Simulation summary

Within transition-state theory on rev-vdW-DF2//r²SCAN+rVV10, the reaction O-H* + Ru(dmpd)2 → O-Ru(dmpd)* + Hdmpd (Ru(dmpd)2 = bis(2,4-dimethylpentadienyl)ruthenium) at a full inhibitor layer of (dimethylamino)trimethylsilane (bound by SiMe3(NMe2) + H* → SiC3H9* + C2H7N; 2.8 per nm²), less one molecule per cell, on amorphous SiO2 surface with an OH density of 4.1 nm⁻² (1.45 nm² supercell, gas pressure 10 Pa) (remark: not checked against measurements; one patch of a glass that a learned potential made; the slab has a lower form; with estimated vibrations) is found to have an Arrhenius activation energy referenced to the adsorbed state at 250 °C of 1.40 eV, a log10[k(250 °C)/s⁻¹] for the adsorbed precursor state reacting of 0.3, a log10 of the backward rate constant (s⁻¹) at 250 °C of 9.9 and a log10 of the reactive uptake coefficient at 250 °C of -13.1.
The reaction Cl* + BuSH → SBu* + HCl (BuSH = butanethiol) on Cu(100), with half a layer of Cl in fourfold hollows (c(2×2)) (1.01 nm² supercell, gas pressure 10 Pa) was studied in transition-state theory on r²SCAN+rVV10 (remark: this method missed its lab check on sticking probabilities), where its Arrhenius activation energy referenced to the adsorbed state at 250 °C equals 1.21 eV, its log10 of the attempt frequency for reaction from the adsorbed state in s⁻¹ at 250 °C equals 11.0, its log10[k(250 °C)/s⁻¹] for the adsorbed precursor state reacting equals -0.6, its log10 of the backward rate constant (s⁻¹) at 250 °C equals 3.6 and its log10 of the reactive uptake coefficient at 250 °C equals -14.0.
Within transition-state theory on ωB97M-V//r²SCAN+rVV10, the reaction N-H* + Ru(EtCp)2 → N-Ru(EtCp)* + EtCpH (Ru(EtCp)2 = bis(ethylcyclopentadienyl)ruthenium) at a full inhibitor layer of butanoic acid (bound by nPrCOOH + NH2* → C4H7O2* + NH3; 4.3 per nm²) on amorphous Si3N4 with 4.3 NH2 and 4.3 NH per nm² (1.16 nm² cell, gas at 10 Pa) (remark: not checked against measurements; from a constrained structure, not a true saddle; its edge-sharing tetrahedra may be unusually reactive; one patch of a glass that a learned potential made; the slab has a lower form; with estimated vibrations) is found to have an Arrhenius activation energy referenced to the adsorbed state at 250 °C of 6.41 eV, a log10[k(250 °C)/s⁻¹] for the adsorbed precursor state reacting of -48.8 and a log10 of the reactive uptake coefficient at 250 °C of -58.7.
Within transition-state theory on optB88-vdW//r²SCAN+rVV10, the reaction [C2H3O2]* + MoCl5 → Cl* + [C2H3O2]MoCl4* at a full inhibitor layer of acetic acid (bound by AcOH → C2H3O2* + ½ H2; 7.6 per nm²), less one molecule per cell, on bare Ru(0001) (1.57 nm² cell, gas at 10 Pa) (remark: not checked against measurements; from a constrained structure, not a true saddle; the adsorbed precursor is ionized, so this holds only at about one per cell; the top may be a constrained point on the way into the layer; with estimated vibrations) is found to have an Arrhenius activation energy referenced to the adsorbed state at 400 °C of 1.06 eV, a log10[k(400 °C)/s⁻¹] for the adsorbed precursor state reacting of 4.1 and a log10(forward TOF / s⁻¹) at 400 °C, without the back reaction of 3.1.
The reaction [C2H3O2]* + Mo(PhEt)2 → [C2H3O2]Mo(PhEt)* + PhEt (Mo(PhEt)2 = bis(ethylbenzene)molybdenum) at a full inhibitor layer of acetic acid (bound by AcOH + OH* → C2H3O2* + H2O; 5.4 per nm²) on amorphous Al2O3 surface with an OH density of 7.2 nm⁻² (1.11 nm² supercell, gas pressure 10 Pa) was studied in transition-state theory on r²SCAN+rVV10 (remark: not checked against measurements; an unconfirmed saddle; one patch of a glass that a learned potential made; the reference layer relaxed to a lower form; the slab has a lower form; with estimated vibrations), where its Arrhenius activation energy referenced to the adsorbed state at 250 °C equals 1.41 eV, its log10 of the attempt frequency for reaction from the adsorbed state in s⁻¹ at 250 °C equals 13.0, its log10[k(250 °C)/s⁻¹] for the adsorbed precursor state reacting equals -0.5 and its log10 of the reactive uptake coefficient at 250 °C equals -12.5.
Within transition-state theory on r²SCAN+rVV10, the reaction O-H* + Ru(EtCp)(NC4H4) → O-Ru(EtCp)* + pyrrole (Ru(EtCp)(NC4H4) = (ethylcyclopentadienyl)(pyrrolyl)ruthenium) on amorphous HfO2 surface with an OH density of 6.7 nm⁻² (1.19 nm² supercell, gas pressure 10 Pa) (remark: this method missed its lab check on sticking probabilities; one patch of a glass that a learned potential made) is found to have an Arrhenius activation energy referenced to the adsorbed state at 250 °C of 1.69 eV, a log10 of the attempt frequency for reaction from the adsorbed state in s⁻¹ at 250 °C of 12.4, a log10[k(250 °C)/s⁻¹] for the adsorbed precursor state reacting of -3.9, a log10 of the backward rate constant (s⁻¹) at 250 °C of 12.3 and a log10 of the reactive uptake coefficient at 250 °C of -6.3.
The reaction Hf(NMe2)4 → C8H23HfN4* + H* (by C-H scission; Hf(NMe2)4 = tetrakis(dimethylamido)hafnium) at a full inhibitor layer of butanethiol (bound by BuSH → C4H9* + S* + ½ H2; 2.7 per nm²) on clean (110) surface of tungsten (1.48 nm² supercell, gas pressure 10 Pa) was studied in transition-state theory on r²SCAN+rVV10 (remark: not checked against measurements; with estimated vibrations), where its Arrhenius activation energy referenced to the adsorbed state at 250 °C equals 0.62 eV, its log10 of the attempt frequency for reaction from the adsorbed state in s⁻¹ at 250 °C equals 8.5, its log10[k(250 °C)/s⁻¹] for the adsorbed precursor state reacting equals 2.6, its log10 of the backward rate constant (s⁻¹) at 250 °C equals 9.5 and its log10 of the reactive uptake coefficient at 250 °C equals -8.9.